We ran RPBE on r2SCAN+rVV10 geometries on Ag single atom on free-standing 1L 1H-MoS2 with an opposite-face S divacancy at minimum separation, at 4% biaxial tensile strain (remark: the same calculation in r2SCAN+rVV10 missed its lab check) and found that its E_ads at the most favorable site, referenced to the isolated atom, positive for binding is 1.80 eV, its energy at the penetration transition state, referenced to the free atom is 0.20 eV, its energy of the lowest-energy site referenced to the adatom on the pristine sheet is -1.71 eV and its energy change from an adatom on the pristine sheet to the transition state for crossing the sheet is 0.29 eV. We ran ωB97X-D3(BJ) on gaseous C6F12O⁻ (doublet, anion of: perfluoro(2-methyl-3-pentanone)) and found that its maximum Hirshfeld spin population ρ_s(F) is 0.04, its least positive Hirshfeld spin population of any carbon atom is 0.01, its maximum Hirshfeld spin population ρ_s(C) is 0.35 and its Hirshfeld spin population ρ_spin(O) is 0.40. We ran r2SCAN on N-doped amorphous Ga-Zn-O (one N_O, Ga:Zn = 1:5) (charge 0, with N bonded to Ga at 1.91 Å, Zn at 1.97 Å, Zn at 1.99 Å, Zn at 2.17 Å) (remark: a learned potential made the glass) and found that its Bader charge on that N atom is -1.25 e. We ran r2SCAN+rVV10 on SiH2Cl2 adsorbate on a clean amorphous InGaZnO4 substrate (coverage 0.86 per nm², intact) (remark: one small patch, and a learned potential made the glass; at best metastable, as a reacted form is lower in r2SCAN+rVV10) and found that its substrate deformation energy E_def,sub is 0.07 eV, its deformation energy of the adsorbate is 0.07 eV, its interaction term of the adsorption energy, with adsorbate and surface in their deformed geometries is -1.12 eV, its dispersion component of the adsorption energy from the nonlocal correlation functional is -0.31 eV, its zero-point energy change upon adsorption (ΔZPE) is 0.02 eV and its highest harmonic wavenumber of the adsorbate is 2351 cm⁻¹. We ran r2SCAN + T-matrix and Boltzmann transport on a carbon dopant on a phosphorus site in zinc-blende GaP (charge -1, no free-carrier scattering, 1e20 defects/cm³) (remark: this method missed its lab check on dopants that give free carriers; the defect's scattering is probably a little low) and found that its κ_L at 200 K is 121 W/m-K, its κ_L at 400 K is 58.5 W/m-K and its κ_L at 600 K is 37.3 W/m-K. We ran r2SCAN on polar orthorhombic (Pca21) Hf0.5Zr0.5O2 (clamped to the polar phase's (001) plane at +1% biaxial strain, in its own lowest orientation, one quasi-random Hf16Zr16O64 cell) (remark: not checked against measurements) and found that its shortest lattice parameter of the pseudocubic cell is 5.026 Å, its pseudocubic lattice parameter b_pc, with a_pc ≤ b_pc ≤ c_pc is 5.101 Å and its largest of the three pseudocubic cell lengths is 5.319 Å. When the reaction O-[C4H12NSi]* + Hf(MeCp)2Me(OMe) → O-Hf(MeCp)2(OMe)* + [C4H12NSi]Me (Hf(MeCp)2Me(OMe) = methoxo(methyl)bis(methylcyclopentadienyl)hafnium) at a full inhibitor layer of bis(dimethylamino)dimethylsilane (bound by SiMe2(NMe2)2 + H* → SiC4H12N* + C2H7N; 1.7 per nm²) on amorphous HfO2 with 6.7 OH per nm² (1.19 nm² cell) is calculated with rev-vdW-DF2//r2SCAN+rVV10 (remark: not checked against measurements; from a constrained structure, not a true saddle; one patch of a glass that a learned potential made; other bonds change too), the E_TS relative to the separated reactants is 3.34 eV and the E_a from the adsorbed state is 3.91 eV. We ran r2SCAN ΔSCF on r2SCAN+rVV10 geometries on an O atom (bonded to C and Ti) of intact adsorbed Ti(OMe)4 on bare NiAl (110) substrate (coverage 1.08 per nm²) (remark: not checked against measurements) and found that its core-level O 1s binding-energy shift (relative to O bonded to C and Ti in gaseous Ti(OMe)4, after adding the adsorbate-free surface's work function) is -0.80 eV, its initial-state part of the O 1s shift (relative to O bonded to C and Ti in gaseous Ti(OMe)4, after adding the adsorbate-free surface's work function) is 1.36 eV and its final-state (screening) part of the O 1s shift (relative to O bonded to C and Ti in gaseous Ti(OMe)4, after adding the adsorbate-free surface's work function) is -2.16 eV. We ran r2SCAN+rVV10 on a substrate-free ZrO2 film 4 cation layers thick, cut parallel to the (110) plane of the monoclinic P21/c crystal (bare) (remark: not checked against measurements) and found that its mean nearest-neighbor cation–anion distance in cation layer 1 from the surface (two-face average) is 2.079 Å and its mean nearest-neighbor cation–anion distance in cation layer 2 from the surface (two-face average) is 2.126 Å. When an H atom (neighbours Zn at 1.66 Å (which has 3 O), Ga at 1.69 Å (3 O); nearest O at 2.58 and 2.79 Å) at an O vacancy holding one H (charge 0; as H on metal; the missing O was bonded to 2 Ga and 1 Zn; nearest metals Ga at 1.7 Å, Ga at 1.8 Å, Zn at 2.0 Å, Ga at 3.5 Å and Zn at 3.6 Å) in a-InGaZnO (In:Ga:Zn = 1:3:2) is calculated with LAK on r2SCAN geometries (remark: a learned potential made the glass; this form is never the stable one in HSE06), the s-like net spin within the atom's PAW radius is 0.051 electrons. When ScNiAl2 (No. 63) is calculated with PBEsol + Boltzmann transport (remark: the same calculation in r2SCAN missed its lab check), the a-axis phonon-limited resistivity at 373 K is 16.1 μΩ-cm, the b-axis phonon-limited resistivity at 373 K is 28.9 μΩ-cm, the phonon-limited electrical resistivity along c at 373 K is 34.5 μΩ-cm and the direction-averaged phonon-limited resistivity at 373 K is 23.9 μΩ-cm. When the aqueous-phase ligand substitution [Co(H2O)6]²⁺ + C3H6NO2⁻ → [Co(C3H6NO2)(H2O)4]⁺ + 2 H2O (ligand, in any protonation state: L-alaninate) is calculated with PBE0-D3(BJ)/SMD//B3LYP-D4 with 12 explicit outer waters (remark: the same calculation in ωB97M-V/SMD missed its lab check; the method's mean absolute error on like measurements is 2.2 log units), the log stability constant (log₁₀ K) at 25 °C is 9.0. When a rhenium dopant on a silicon site in beta-Si3N4 (No. 176) (net spin 0 μB at charge -1 and 1 μB at charge -2, in a metastable form at charge -2) is calculated with HSE06 (remark: one charge is never the lowest (negative U); such energies were too low in their lab check), the vertical photoionization energy for electron emission from charge state -2 is 1.74 eV, the vertical transition energy for radiative hole capture, initial charge state -2 is 4.03 eV and the vertical excitation energy from the VBM to the defect level, initial charge state -1 is 5.75 eV. When a Si atom (bonded to 1 O at 1.66 Å, 1 N at 1.70 Å and 2 Si at 2.35 to 2.37 Å; bonded to the added N; 2.7 Å into the Si from the interface) at a regular Si-Si bond with added NH (charge 0; 1.4 Å into the Si from the interface) in a stack of SiO2 on Si(001) (model 2) is calculated with HSE06 (remark: one small model of the interface), the IAO-derived net atomic charge q(Si) in the ground state is 0.98 e. We ran PBE0-D3(BJ)//ωB97X-D3(BJ) on the reaction Ga(OH2)(g) → Ga(g) + H2O(g) (remark: not checked against measurements) and found that its bond dissociation energy (BDE) at 0 K is 0.22 eV. We ran ωB97M-V/SMD//B3LYP-D4 with no outer waters on the [CoF2(OH)(H2O)]⁻ anion in water (tetrahedral, quartet) and found that its Co–F Wiberg BO is 0.26, its WBI of the Co–O(hydroxide) bond is 0.35 and its Wiberg bond index for Co–O(aqua) is 0.15. When a Ga atom (neighbours O at 1.82, 1.91 and 1.99 Å; nearest metal Zn at 2.81 Å; 2.94 Å from the defect) with the most spin in its sphere at an O vacancy holding one H (charge 0; as H on metal; the missing O was bonded to 2 Ga and 1 Zn; nearest metals Ga at 1.8 Å, Zn at 2.0 Å, Ga at 2.9 Å, Zn at 3.0 Å and Zn at 3.1 Å) in a-GaZnO (Ga:Zn = 1:1) is calculated with LAK on r2SCAN geometries (remark: a learned potential made the glass; this form is never the stable one in HSE06), the s-like net spin within the atom's PAW radius is 0.121 electrons, the p-orbital spin population in the atom's PAW sphere is 0.107 electrons and the atomic d spin population ρ_d within the PAW radius is 0.006 electrons. We ran harmonic transition-state theory on RPBE//rev-vdW-DF2 on the surface reaction BHF_ads → BF_ads + H_ads on single-crystal Ir(211) (remark: the saddle is mainly another motion than the bond's breaking) and found that its log10 of the forward rate constant in s⁻¹ at 200 °C is 12.6, its log10 of the forward rate constant in s⁻¹ at 300 °C is 12.6, its log10 of the forward rate constant in s⁻¹ at 400 °C is 12.6 and its log10 k_b (s⁻¹ per site, unit coverages) at 300 °C is 0.6. We ran B2GP-PLYP-D3(BJ)//ωB97X-D3(BJ) on the gas-phase dissociative electron attachment e⁻ + c-C4F7 → c-C4F6 + F⁻ (parent molecule: heptafluorocyclobutyl radical) (remark: not checked against measurements) and found that its thermochemical threshold E_th(0 K) is -1.18 eV. We ran r2SCAN on a single interstitial Li atom in a-SiBCN:H with 8% H (charge +1, mean over cells' lowest sites) (remark: the glass is a bond-switching model; the guest binds to a flaw of the glass in some cells) and found that its q_Bader(Li) is 0.91 e and its total spin magnetic moment is 0 μ_B. When H adatom on clean ZrN(100) (coverage 0.73 per nm²) is calculated with RPBE (remark: the same calculation in r2SCAN+rVV10 missed its lab check; the program warned about an electronic state), the energy of adsorption, negative when adsorption is favorable is -2.36 eV and the ΔE_ads relative to ½ H2(g) is -0.07 eV. When Al_Ti at the (131) twin boundary in C54 TiSi2 (one solute atom per 0.73 nm², with a the shortest axis and c the longest) is calculated with PBEsol (remark: not checked against measurements), the min E_seg vs. substitutional solute in bulk TiSi2 (E_seg < 0: segregation favored) is -0.61 eV. When an O vacancy near the interface of amorphous Al2O3 on amorphous In3GaZn2O8 (0.4 Å into the amorphous Al2O3 from interface 2, at a site bonded to 2 Al + 2 Zn) is calculated with TASK (remark: one site in one model; a metastable level in HSE06; the same calculation in HSE06 missed its lab check), the defect level (+1/0) above E_V of a-In3GaZn2O8 is 1.56 eV. We ran ωB97M(2)//PBE0-D3(BJ) on the gas-phase reaction ZrCl3(NC4H8) → ZrCl3 + NC4H8 (NC4H8: pyrrolidino) (remark: not checked against measurements) and found that its BDE at 298 K is 377.0 kJ mol⁻¹.